Calculated properties

Ga2O3 (amorphous), Ga atom (bonded to 4 O; 3.92 Å from the defect) at an O vacancy (charge 0; the missing O was bonded to 3 Ga; nearest metals Ga at 1.4 Å, Ga at 1.5 Å, Ga at 2.8 Å, Ga at 3.2 Å and Ga at 3.3 Å); r2SCAN (remark: such values missed their lab check; a learned potential made the glass); ⁷¹Ga quadrupole coupling constant (C_Q): 15.2 MHz; ηQ: 0.85
amorphous ternary oxide containing gallium and zinc in a mole ratio of 2 to 1, Ga atom (bonded to 5 O; 2.60 Å from the defect) at interstitial H (charge +1; as a hydroxyl; nearest metals Ga at 2.3 Å, Ga at 2.4 Å, Ga at 2.6 Å, Zn at 2.6 Å and Zn at 3.0 Å); LAK on r2SCAN geometries (remark: such values missed their lab check; a learned potential made the glass); ⁷¹Ga quadrupole coupling constant (C_Q): -24.0 MHz
amorphous Ga-Zn oxide (Ga:Zn = 5:1), Ga atom (bonded to 4 O at 1.81 to 1.86 Å) (the higher in coupling of 2 such), defect-free, quenched sample 4; r2SCAN with semicore states (remark: such values missed their lab check; a learned potential made the glass); ⁷¹Ga quadrupole coupling constant (C_Q): -20.6 MHz
amorphous ternary oxide containing indium and gallium in a mole ratio of 1 to 5, Ga atom (bonded to 5 O; 3.41 Å from the defect) at an O vacancy with one H 3.2 Å away (charge -1; as H on metal; the missing O was bonded to 3 Ga; the metals nearest to the vacant site are Ga at 1.6 Å, In at 1.8 Å, Ga at 2.1 Å, Ga at 3.1 Å and Ga at 3.4 Å); r2SCAN (remark: such values missed their lab check; a learned potential made the glass; metals trap two of the electrons, and in HSE06 such forms are almost never as stable as charge +1); ⁷¹Ga quadrupole coupling constant (C_Q): 12.4 MHz; ηQ: 0.84
a-In–Ga–Zn–O with cation ratio In:Ga:Zn = 2:3:1, Ga atom (neighbours O at 1.83, 1.87, 1.93, 2.03 and 2.09 Å; nearest metal Ga at 3.01 Å; 2.85 Å from the defect) at interstitial H (charge +1; as a hydroxyl; nearest metals Ga at 2.6 Å, Ga at 2.6 Å, In at 2.7 Å, Zn at 2.8 Å and Ga at 2.8 Å); r2SCAN (remark: such values missed their lab check; a learned potential made the glass; includes a lasting rearrangement of the glass); ⁷¹Ga quadrupole coupling constant (C_Q): 15.5 MHz; ηQ: 0.76
amorphous Ga-Zn oxide (Ga:Zn = 1:1), Ga atom (bonded to 6 O; 2.73 Å from the defect) at interstitial H (charge +1; as a hydroxyl; nearest metals Ga at 2.3 Å, Ga at 2.3 Å, Zn at 2.4 Å, Ga at 2.7 Å and Zn at 3.0 Å); LAK on r2SCAN geometries (remark: such values missed their lab check; a learned potential made the glass; includes a lasting rearrangement of the glass); ⁷¹Ga quadrupole coupling constant (C_Q): 10.1 MHz
a-In–Ga–Zn–O with cation ratio In:Ga:Zn = 1:4:1, Ga atom (bonded to 5 O; 3.08 Å from the defect) at interstitial H (charge -1; as H on metal; nearest metals Ga at 1.6 Å, Zn at 2.7 Å, Ga at 3.1 Å, Ga at 3.2 Å and Zn at 3.3 Å); LAK on r2SCAN geometries (remark: such values missed their lab check; a learned potential made the glass; usually not the lowest form at this charge); ⁷¹Ga quadrupole coupling constant (C_Q): -15.4 MHz